Computed values

Formula & Case & Method & Result \\
\hline
transition state 2 in the aqueous-phase scission of the Si-Si bond of SiF₃-SiH₂OH, a cluster model of Si, by the OH⁻ anion & 3 further explicit waters, etchant at 1 mol/L, associative path; at this point: Si-O forms, Si-Si breaks and H transfer & B3LYP-D4/C-PCM & Si–Si distance to the leaving group 3.055 Å; imaginary frequency magnitude 125 1/cm; length of the forming Si–O bond 1.743 Å; attack angle relative to the bond to the leaving group 79 deg \\
third saddle point in the aqueous-phase reaction of OH⁻ with the Si-Si bond of SiF₃-SiH₂F (Si cluster model) & 3 further explicit waters, etchant at 1 mol/L, associative path; at this point: 2 H transfers & B3LYP-D4/C-PCM & Si–Si distance to the leaving group 4.240 Å; imaginary frequency magnitude 524 1/cm \\
first transition state in the aqueous oxidation of the Si-Si bond of SiH(SiH3)F-SiH3 (a cluster model of silicon) by H2O2 with HF & 3 further explicit waters, etchant at 1 mol/L, its parts already together, multistep oxidation; at this point: Si-O forms and H transfer & B3LYP-D4/C-PCM & Si–Si distance to the leaving group 2.352 Å; imaginary frequency magnitude 434 1/cm; length of the forming Si–O bond 2.469 Å; attack angle relative to the bond to the leaving group 82 deg \\
the second transition state in the aqueous cleavage of the Si-Si bond of SiH(SiH3)2-SiH3 (a cluster model of silicon) by HF2⁻ & no further explicit waters, etchant at 1 mol/L, direct path with no adduct; at this point: H transfer & B3LYP-D4/C-PCM & Si–Si distance to the leaving group 3.717 Å; imaginary frequency magnitude 415 1/cm \\
the first transition state in the aqueous cleavage of the Si-Si bond of Si(OH)3-Si(GeH3)3 (a cluster model of SiGe) by HF & 3 further explicit waters, etchant at 1 mol/L, associative path; at this point: Si-F forms and H transfer & B3LYP-D4/C-PCM & Si–Si distance to the leaving group 2.337 Å; imaginary frequency magnitude 155 1/cm; length of the forming Si–F bond 2.202 Å; attack angle relative to the bond to the leaving group 81 deg \\
third transition state in the aqueous cleavage of the Si-Si bond of Si(SiH3)(OH)2-SiH3 (a cluster model of silicon) by HF & 6 further explicit waters, etchant at 1 mol/L, associative path; at this point: H transfer & B3LYP-D4/C-PCM & Si–Si distance to the leaving group 4.170 Å; imaginary frequency magnitude 484 1/cm \\
transition state 2 in the aqueous-phase scission of the Si-Si bond of Si(OH)₃-SiH₂SiH₃, a cluster model of Si, by the HF₂⁻ anion & 3 further explicit waters, etchant at 1 mol/L, associative path; at this point: Si-Si breaks and H transfer & B3LYP-D4/C-PCM & Si–Si distance to the leaving group 3.320 Å; imaginary frequency magnitude 45 1/cm \\
the intermediate in the aqueous oxidation of the Si-Si bond of SiH(SiH3)(OH)-SiH3 (a cluster model of silicon) by peracetic acid with HF & 3 further explicit waters, etchant at 1 mol/L, its parts already together, multistep oxidation; at this point: adduct & B3LYP-D4/C-PCM & Si–Si distance to the leaving group 2.347 Å \\
the intermediate in the aqueous cleavage of the Si-Si bond of Si(OH)3-SiH2F (a cluster model of silicon) by F⁻ & 3 further explicit waters, etchant at 1 mol/L, associative path; at this point: adduct & B3LYP-D4/C-PCM & Si–Si distance to the leaving group 2.341 Å; silicon–fluorine distance in the new bond 1.812 Å; bond angle between the newly attached and departing groups 80 deg \\